Simulation summary

anti-CdCl2-type Cs2O (R-3m), (11-20) surface, 10.3 Å film / r2SCAN / CBM depth below vacuum 1.07 eV [observed: Cs2O (R-3m): electron affinity 0.6 eV (approximate)]
Na1 P1 Sn1 (P63mc), (11-20)-oriented surface, 7.9 Å film / r2SCAN / CBM depth below vacuum 2.61 eV
As4S3Se3 (Cm), sheet, 3 layers / PBEsol+D3(BJ) (remark: doubtful) / CBM depth below vacuum 4.36 eV
Br4 Cd1 Cl2 Ge1, atomically thin sheet / r2SCAN / CBM depth below vacuum 5.20 eV
Cl1 Cs1, slab cut parallel to the (001) plane, about 14 Å thick, with Rb for the outermost Cs / optB88-vdW / CBM depth below vacuum 1.62 eV
Nb1 O5 V1 (Cm), (010)-oriented surface, 5.6 Å film / LDA / CBM depth below vacuum 5.06 eV
TiPt2S2Se4 (Cm), sheet, 2 layers / PBE+D3(BJ) (remark: doubtful) / CBM depth below vacuum 5.20 eV
O4 Pb1 Sn3, neutral Sn vacancy (V_Sn) (site 2 of 2) in a sheet, 32-atom cell / HSE06@PBE (remark: doubtful) / CBM depth below vacuum 4.15 eV